Calculated properties

compound; symmetry; system; functional; remark; result
Ni3Si; No. 221; rhodium incorporated on the silicon sublattice (RhSi); PBEsol on r2SCAN geometries; not checked against measurements; heat of solution of rhodium (references: bulk Rh and bulk Si) 3.30 eV
Hf; P63/mmc; Sb on Hf's site; optB86b-vdW on r2SCAN geometries; not checked against measurements; E_sol(Sb) vs. bulk Sb -0.87 eV
an extra Rh atom in amorphous Y2Si2O7; -; charge -1, Fermi level at mid-gap, mean over cells' lowest sites; PBEsol on r2SCAN geometries; "not checked against measurements; a learned potential made the glass"; "solution energy with bulk rhodium as the reference state 3.26 eV; E_sol vs. isolated Rh atom -3.41 eV"
Hf2Si2O5N2 (amorphous); -; one H2O molecule, guest in the most stable position of one cell, its centre 2.45 Å from the nearest atom of the empty glass, nearest guest–host pair H–O at 1.98 Å; r2SCAN+rVV10; "not checked against measurements; a learned potential made the glass; for the intact gas, which may also react with the glass"; "solution energy (relative to the free gas, negative if bound) -1.32 eV; zero-point energy correction to the solution energy 0.12 eV"
NbB2; No. 191; titanium incorporated on the niobium sublattice (TiNb); RPBE on r2SCAN geometries; not checked against measurements; heat of solution of titanium (references: bulk Ti and bulk Nb) -1.09 eV
TaN; No. 189; cobalt interstitial defect (Co_i); optB86b-vdW on r2SCAN geometries; "not checked against measurements; may not be converged with the cell's size"; E_sol(Co) vs. bulk Co 5.27 eV
RhSi; No. 62; tungsten incorporated on the rhodium sublattice (WRh), Δμi ≤ 0 and vacancy E_f ≥ 0 as the only bounds on the rich limits, no limits from other compounds; RPBE on r2SCAN geometries; not checked against measurements; "solution energy of W under Rh-rich conditions, relative to bulk W 2.35 eV; solution energy of W under Si-rich conditions, relative to bulk W 0.77 eV"
an extra Ni atom in phosphosilicate glass with one P to eight Si; -; charge +1, Fermi level at mid-gap, mean over cells' lowest sites; DD-PBE0 on r2SCAN geometries; "not checked against measurements; the glass is a bond-switching model"; E_sol vs. isolated Ni atom -2.67 eV
TaSi2; P6222; Sn on Ta's site, rich limits set by the pure elements or spontaneous vacancies, ignoring other compounds; PBEsol on r2SCAN geometries; not checked against measurements; "solution energy of Sn under Ta-rich conditions, relative to bulk Sn 5.34 eV; solution energy of Sn under Si-rich conditions, relative to bulk Sn 3.59 eV"
an extra Ga atom in amorphous TiN; -; relaxed from the largest voids, mean over sites; RPBE on r2SCAN geometries; "not checked against measurements; a learned potential made the glass; an estimate, as the glass settled further at some sites; the glass settled further at some sites"; solution energy with bulk gallium as the reference state 1.55 eV
Mo; No. 229; substitutional cadmium (CdMo); r²SCAN; not checked against measurements; E_sol(Cd) vs. bulk Cd 1.67 eV
V2N; P-31m; Pd on N's site, the lowest of the inequivalent sites, rich limits set by the pure elements or spontaneous vacancies, ignoring other compounds; r²SCAN; not checked against measurements; "solution energy of Pd under V-rich conditions, relative to bulk Pd 3.69 eV; solution energy of Pd under N-rich conditions, relative to bulk Pd 6.98 eV"
amorphous SnO2; -; one H2 molecule, at one cell's lowest site, centred 2.7 Å from the nearest atom of the undisturbed glass, closest contact H to O 2.45 Å; PBE0-D3(BJ) on r2SCAN+rVV10 geometries; "not checked against measurements; a learned potential made the glass; for the intact gas, which may also react with the glass"; solution energy (relative to the free gas, negative if bound) -0.18 eV
Ti5Si3; No. 193; V_Si–F complex, F coordinated by 3 Ti, vacancy formation energy included, F referenced to F2 gas and removed Si to elemental Si; r2SCAN+rVV10 on rescaled r2SCAN geometries; not checked against measurements; "solution energy E_sol excluding zero-point energy -0.31 eV; solution energy including r2SCAN zero-point energy -0.30 eV"
MoSi2; I4/mmm; Be on Si's site, rich limits set by the pure elements or spontaneous vacancies, ignoring other compounds; RPBE on r2SCAN geometries; "not checked against measurements; may not be converged with the cell's size"; "solution energy of Be under Mo-rich conditions, relative to bulk Be -0.28 eV; solution energy of Be under Si-rich conditions, relative to bulk Be 0.41 eV"
an extra Zn atom in amorphous Ni60Nb40; -; relaxed from the largest voids, mean over sites; r²SCAN; "not checked against measurements; a learned potential made the glass"; "solution energy with bulk zinc as the reference state 0.42 eV; E_sol at the saddle point of the easiest hop, referenced to bulk Zn 1.65 eV"
RhAl; No. 221; copper incorporated on the rhodium sublattice (CuRh); PBEsol on r2SCAN geometries; not checked against measurements; heat of solution of copper (references: bulk Cu and bulk Rh) 2.02 eV
amorphous Ta75Si25 with one added Be atom; -; largest interstitial voids as initial sites, relaxed, arithmetic mean over sites; PBEsol on r2SCAN geometries; "not checked against measurements; a learned potential made the glass"; solution energy with bulk beryllium as the reference state 0.12 eV
IrO2; No. 136; beryllium incorporated on the iridium sublattice (BeIr); RPBE on r2SCAN geometries; not checked against measurements; heat of solution of beryllium (references: bulk Be and bulk Ir) -2.59 eV
CoSi; P213; interstitial He, most stable site, He taken from He gas; RPBE on rescaled r2SCAN geometries; not checked against measurements; "solution energy E_sol excluding zero-point energy 5.78 eV; solution energy including r2SCAN zero-point energy 5.90 eV"
NiSi2; No. 225; copper incorporated on the silicon sublattice (CuSi), Δμi ≤ 0 and vacancy E_f ≥ 0 as the only bounds on the rich limits, no limits from other compounds; RPBE on r2SCAN geometries; not checked against measurements; "solution energy of Cu under Ni-rich conditions, relative to bulk Cu -0.76 eV; solution energy of Cu under Si-rich conditions, relative to bulk Cu -0.29 eV"
CaMgSi2O6 (amorphous); -; one H2 molecule, guest in the most stable position of one cell, its centre 2.13 Å from the nearest atom of the empty glass, nearest guest–host pair H–O at 2.17 Å; r2SCAN on r2SCAN+rVV10 geometries; "not checked against measurements; a learned potential made the glass; bonds of the glass change"; solution energy (relative to the free gas, negative if bound) 0.13 eV
ScAl; No. 221; yttrium incorporated on the scandium sublattice (YSc); r²SCAN; not checked against measurements; heat of solution of yttrium (references: bulk Y and bulk Sc) 0.26 eV
Ni2Al3; No. 164; nitrogen interstitial defect (N_i), N at its most stable position, relative to N2 gas; RPBE on rescaled r2SCAN geometries; "not checked against measurements; the lowest interstitial has a host atom off its site, which may take a high barrier to reach; in the undisturbed crystal it would dissolve less, bind to vacancies more strongly and perhaps move faster"; "solution energy E_sol excluding zero-point energy 1.04 eV; solution energy including r2SCAN zero-point energy 1.05 eV"
TiB2; P6/mmm; Ga on B's site; r²SCAN; "not checked against measurements; may not be converged with the cell's size"; heat of solution of gallium (references: bulk Ga and bulk B) 4.14 eV
Ag; Fm-3m; N trapped at a vacancy, N next to 5 Ag, including the vacancy's formation, N taken from NH3 with release of H2; r²SCAN; "not checked against measurements; a site further from the vacancy may bind it more"; "solution energy E_sol excluding zero-point energy 4.89 eV; ZPE-corrected solution energy 4.43 eV"
amorphous ZnSnO3 with one added Ni atom; -; net charge +3, Fermi energy at midgap, cell average over ground-state sites; PBEsol on r2SCAN geometries; "not checked against measurements; a learned potential made the glass; charge or spin leaves the guest in some cells; this method may prefer other sites"; "solution energy with bulk nickel as the reference state -0.27 eV; E_sol vs. isolated Ni atom -5.73 eV"
HfC; Fm-3m; interstitial W; optB86b-vdW on r2SCAN geometries; not checked against measurements; E_sol(W) vs. bulk W 10.12 eV
GeO2 (amorphous); -; one H2 molecule, guest in the most stable position of one cell, its centre 2.89 Å from the nearest atom of the empty glass, nearest guest–host pair H–O at 2.75 Å; r2SCAN+rVV10; "not checked against measurements; a learned potential made the glass"; "solution energy (relative to the free gas, negative if bound) -0.15 eV; zero-point energy correction to the solution energy 0.08 eV"
Ni3Al; No. 221; helium interstitial defect (He_i), most favorable site, He coordination: 6 Ni, reference state: He(g); r2SCAN+rVV10 on rescaled r2SCAN geometries; "not checked against measurements; run without spin, though r2SCAN would give the crystal moments"; "solution energy E_sol excluding zero-point energy 4.34 eV; solution energy including r2SCAN zero-point energy 4.40 eV"
Ta2C; No. 164; antimony incorporated on the tantalum sublattice (SbTa), Δμi ≤ 0 and vacancy E_f ≥ 0 as the only bounds on the rich limits, no limits from other compounds; optB86b-vdW on r2SCAN geometries; not checked against measurements; "solution energy of Sb under Ta-rich conditions, relative to bulk Sb 3.91 eV; solution energy of Sb under C-rich conditions, relative to bulk Sb 2.91 eV"
V; No. 229; one fluorine atom captured by a single vacancy, F coordinated by 5 V, vacancy formation energy included, F referenced to gas-phase F2; r2SCAN+rVV10 on rescaled r2SCAN geometries; "not checked against measurements; run without spin, though r2SCAN would give the crystal moments"; "solution energy E_sol excluding zero-point energy -1.21 eV; solution energy including r2SCAN zero-point energy -1.18 eV"